La2SbTe (Pmmn) by r2SCAN+rVV10 → ε2^inter(3 eV) 8.1, ε2^inter(5 eV) 8.7
Ca₂Pd₃Ga₅ (No. 72) by DFT-r2SCAN → ε2^inter(3 eV) 8.0, ε2^inter(5 eV) 6.5
LaPtAl (No. 62) by DFT-r2SCAN → ε2^inter(0.5 eV) 60, ε2^inter(0.75 eV) 54, ε2^inter(1 eV) 47, ε2^inter(1.25 eV) 39, ε2^inter(1.5 eV) 27, ε2^inter(2 eV) 16
Y3PdIn3Si2 (P-62m) by DFT-r2SCAN → ε2^inter(0.5 eV) 31, ε2^inter(0.75 eV) 12, ε2^inter(1 eV) 19, ε2^inter(1.25 eV) 23, ε2^inter(1.5 eV) 25, ε2^inter(2 eV) 22
NbNiSn (No. 216) by DFT-r2SCAN → ε2^inter(0.5 eV) 15, ε2^inter(0.75 eV) 12, ε2^inter(1 eV) 6.6, ε2^inter(1.25 eV) 4.8, ε2^inter(1.5 eV) 4.0, ε2^inter(2 eV) 17
Ag₂PdSn (No. 216) by DFT-r2SCAN → ε2^inter(3 eV) 12, ε2^inter(5 eV) 6.1
Sr2LaMg (P4mm) by DFT-r2SCAN → ε2^inter(3 eV) 4.8, ε2^inter(5 eV) 2.7
HfCuAu (No. 107) by DFT-r2SCAN → ε2^inter(3 eV) 11, ε2^inter(5 eV) 12